We ran LDA on BaPd2 in P6/mmm and found that its elastic constant C13 is 42.61 GPa, its elastic constant C33 is 84.73 GPa, its elastic constant C44 is 22.75 GPa, its Poisson's ratio (Hill average) is 0.343, its longitudinal speed of sound in a polycrystal is 3.716 km/s and its transverse speed of sound in a polycrystal is 1.816 km/s.
When Zn₃PtSc₃Si₂ in P6̄2m, hexagonal is calculated with LDA, the formation energy is -0.81 eV per atom.
When CaBa₃S₄ in Cmmm, orthorhombic is calculated with PET-OMAD-S (machine-learned potential) (remark: without LO-TO splitting), the highest zone-center phonon frequency is 247 cm⁻¹.
When RbGeP in R3m, rhombohedral is calculated with PET-OMat-S (machine-learned potential), the volume is 27.9 Å³ per atom.
Experimentally, unstrained SiC (3C, F-43m) has a smallest direct gap of 6.0 eV (298 K). When 6H-SiC in P63mc (+3% biaxial strain in the (11-20) plane, other dimensions held) is calculated with DD-RSH-CAM, the theoretical smallest direct gap is 4.225 eV.
When Rb2ZnGeSe4 in I-42m (-1% biaxial strain in the (100) plane) is calculated with BEEF-vdW, the volume is 30.1 Å³ per atom.
When GaZn₂LiS₄ in I4̄2m, tetragonal is calculated with PBEsol+D3, the theoretical smallest direct gap is 2.452 eV.
We ran LDA on Ga₂SeS in R3m, rhombohedral (+1% axial strain along [11̄00] at fixed cross-section) and found that its theoretical band gap is 0.83 eV.